Calculated properties

CaLu3Se4 (Cmmm) by GGA-PBEsol => bulk modulus 82 GPa
Y4AsP2Se (P2/m) by GGA-PBEsol => bulk modulus 89 GPa
AgAuBr6Rb8 (Immm) by PET-OMAD-S (machine-learned potential) => bulk modulus 12 GPa
MgMn4S3Se2 (R3m), on the lattice of MgCd4S3Se2 by GGA-PBEsol => bulk modulus 37 GPa
Cl6In2LaNa (R3) by GGA-PBEsol => bulk modulus 16 GPa
RuSe2 (P-3m1) by r2SCAN+D3(BJ) => bulk modulus 65 GPa
FePtPdCu (I-4m2) by EAM (force field) => bulk modulus 182 GPa
Bi2CaLi2Na2 (R-3m) by r²SCAN => bulk modulus 27 GPa
MoRh2TaTi2 (P4mm), on the lattice of Ti2TaMoCu2 by r²SCAN => bulk modulus 213 GPa
CdAlPTe (R3m) by r²SCAN => bulk modulus 60 GPa
ZrPdPb (F-43m), on the lattice of TiPdPb by DFT-LDA => bulk modulus 189 GPa
FeNi6Pt2 (C2/m) by EAM (force field) => bulk modulus 183 GPa